{"formula": "TlYTe2", "sg": "R3m", "xc": "vdW-DF3-opt1", "remark": "without LO-TO splitting", "top optical phonon [cm-1]": 176}
{"formula": "monoclinic InGeSb", "sg": "Cm", "xc": "PBEsol", "remark": "without LO-TO splitting", "top optical phonon [cm-1]": 109}
{"formula": "rhombohedral Lu2NS", "sg": "R3m", "xc": "PBEsol", "remark": "without LO-TO splitting", "top optical phonon [cm-1]": 431}
{"formula": "monoclinic NaAgGe2H6", "sg": "Pm", "xc": "PET-OMat-S (machine-learned potential)", "remark": "without LO-TO splitting", "top optical phonon [cm-1]": 1851}
{"formula": "monoclinic Cs4H4TeS3", "sg": "Cm", "xc": "PBEsol", "remark": "without LO-TO splitting", "top optical phonon [cm-1]": 3957}
{"formula": "tetragonal Ni2CuAl", "sg": "I-4m2", "xc": "PBEsol", "remark": "without LO-TO splitting", "top optical phonon [cm-1]": 332}
{"formula": "PbLaZnNbO6", "sg": "R3", "xc": "HSE06", "remark": "without LO-TO splitting", "top optical phonon [cm-1]": 776}
{"formula": "hexagonal Sc3Os3Ge2Si", "sg": "P-62m", "xc": "PBEsol", "remark": "without LO-TO splitting", "top optical phonon [cm-1]": 446}
{"formula": "Hg2Zn2STe2Se", "sg": "Pm", "xc": "PET-OMAD-S (machine-learned potential)", "remark": "without LO-TO splitting", "top optical phonon [cm-1]": 276}
{"formula": "HfSe3", "sg": "P21/m", "case": "+0.75% shear strain between [100] and [010]", "xc": "rVV10", "remark": "doubtful: the smearing may have much effect on the result; without LO-TO splitting", "top optical phonon [cm-1]": 259, "lab value": "unstrained HfSe3 (type B, P21/m): highest zone-centre phonon 296 cm⁻¹ (Ag diatomic stretching mode, Raman scattering)"}
{"formula": "orthorhombic PtMn3B2", "sg": "Fmm2", "xc": "PBEsol", "remark": "without LO-TO splitting", "top optical phonon [cm-1]": 562}
{"formula": "trigonal B2Al4P5As", "sg": "P3m1", "xc": "CHGNet 0.3.0 (machine-learned potential)", "remark": "without LO-TO splitting", "top optical phonon [cm-1]": 673}